We ran r2SCAN+rVV10 on a vacuum-separated Hf0.5Zr0.5O2 (111) slab containing 5 cation layers and constructed from the monoclinic structure (space group P21/c) (alternate-plane Hf/Zr ordering, ε_biaxial = +3%, bare surfaces) (remark: not checked against measurements; the k-mesh can miss a band edge) and found that its depth of the bulk conduction band minimum below the mean vacuum level of the two faces is 2.95 eV.
We ran r2SCAN+rVV10 on a free-standing (001) film of 6 cation layers cut from polar orthorhombic (Pca21) HfO2 (polar axis c, with 1 × (F⁻ added on the positive face and O replaced by F on the negative face) per 26 Å² cell) (remark: not checked against measurements; the k-mesh can miss a band edge) and found that its EA (bulk band edge, positive polar face) is 1.78 eV and its depth of the bulk conduction band minimum below the vacuum level of the negative polar face is 2.75 eV.
When a vacuum-separated ZrO2 (100) slab containing 6 cation layers and constructed from the monoclinic structure (space group P21/c) (HF uptake: 1 per 28 Å² per face) is calculated with HSE06 on r2SCAN+rVV10 geometries (remark: not checked against measurements; sensitive to the arrangement of H; the k-mesh can miss a band edge), the depth of the bulk conduction band minimum below the mean vacuum level of the two faces is 3.79 eV.